First-principles data

| crystal | space group | measured | method | result |
|---|---|---|---|---|
| BiSn5Se6 | P21/m | - | optB86b-vdW | density ρ 6.55 g/cm^3; decomposition energy (negative if stable) 34 meV/atom; N(E<sub>F</sub>) 0.25 per eV per atom |
| niobium dioxide | I4<sub>1</sub>/amd, no. 141 | NbO2 (tetragonal, I41/a): density = 5.9 g/cm³ (theoretical density), cohesive energy = 6.9272 eV per atom (0 K) | r²SCAN | density ρ 5.85 g/cm^3; decomposition energy (negative if stable) 72 meV/atom; energy of cohesion 6.76 eV/atom; N(E<sub>F</sub>) 0.24 per eV per atom |
| Cs<sub>2</sub>KLaH<sub>6</sub> | Fm-3m, no. 225 | - | HSE06 | calculated electronic band gap 3.34 eV |
| (12-31) B<sub>3</sub>S<sub>3</sub>Cl<sub>3</sub> surface | P6<sub>3</sub>/m, no. 176 | - | r2SCAN+rVV10 | E<sub>surf</sub> 0.11 J m-2 |
| CuVO<sub>4</sub> | Imma, no. 74 | - | r2SCAN+U | bulk modulus B<sub>0</sub> 93 GPa |
| KGaSiTe<sub>4</sub> | P4/nbm, no. 125 | - | r2SCAN+rVV10 | density ρ 4.44 g/cm^3; decomposition energy (negative if stable) -5 meV/atom; energy of cohesion 3.20 eV/atom |
| CuTaO<sub>3</sub> | R-3, no. 148 | - | r²SCAN | mean atomic volume 11.6 Å3/atom |
| (01-12) Ba<sub>7</sub>Nb<sub>2</sub>O<sub>12</sub> surface | R32, no. 155 | - | r²SCAN | E<sub>surf</sub> 0.74 J m-2 |
| Rb<sub>8</sub>Zn<sub>11</sub>GeS<sub>16</sub> | C2, no. 5 | - | r²SCAN | density ρ 3.75 g/cm^3; decomposition energy (negative if stable) 36 meV/atom; energy of cohesion 3.13 eV/atom |
| KLiRa<sub>7</sub>Ni<sub>7</sub>C<sub>16</sub> | Pm, no. 6 | - | r²SCAN | magnetic moment per atom 0.00 μB per atom |
| MgGa<sub>2</sub>GeN<sub>4</sub> | P-42m, no. 111 | - | r²SCAN | mean atomic volume 11.5 Å3/atom |
| Li3Rh4AgCd4Sn4 | P-43m | - | r2SCAN+rVV10 | formation energy per atom -0.34 eV/atom |
| Ti<sub>4</sub>P<sub>2</sub>N<sub>3</sub> | P6<sub>3</sub>/mmc, no. 194 | - | r²SCAN | modulus of rigidity 95 GPa; Young's modulus (Y) 250 GPa |
| CaGd<sub>3</sub>Tb<sub>4</sub>N<sub>8</sub> | R-3m, no. 166 | - | r²SCAN | modulus of rigidity 95 GPa; Young's modulus (Y) 236 GPa |
| ordered AlSe<sub>0.5</sub>S<sub>0.5</sub> | R3m, no. 160 | - | HSE06 | calculated minimum direct energy gap 3.30 eV; calculated band gap with SOC 2.22 eV |
| RbHf<sub>4</sub>N<sub>5</sub> | R-3m, no. 166 | - | PBEsol | formation energy per atom -1.60 eV/atom |